Simulation summary

Formula & Space group & Functional & Result \\
\hline
BeCd4S5 & I-4 & SevenNet-0 (machine-learned potential) & elastic stiffness constant C44 26.78 GPa; VRH Poisson's ratio 0.345; speed of sound (longitudinal, polycrystalline) 4.325 km s⁻¹; isotropic aggregate VS 2.106 km s⁻¹; Debye temperature from elastic constants 246.8 K \\
Ca2MoN3 & P-1 & DFT-PBEsol & volume 14.7 Å³/atom \\